Q: What does HISS give for O-vacancy defect near the interface of an amorphous HfO2 film on amorphous Al2O3 (site in the amorphous Al2O3 film, 3.0 Å off interface 1, CN = 3 (Al)) (remark: one site in one model; a metastable level in HSE06; not converged with the cell's size; the same calculation in HSE06 missed its lab check)?
A: The ε(+1/0) − E_VBM, a-HfO2 is 4.72 eV.

Q: What does hybrid DFT (HSE06) give for near-interfacial V_O defect with one S atom added, a-HfO2 on a-SiO2 (within non-crystalline HfO2, 1.2 Å from interface no. 1) (remark: one site in one model; a metastable level; includes a wider rearrangement of the stack; this method missed its lab check)?
A: The ε(+3/+2) − E_VBM, a-HfO2 is 1.20 eV.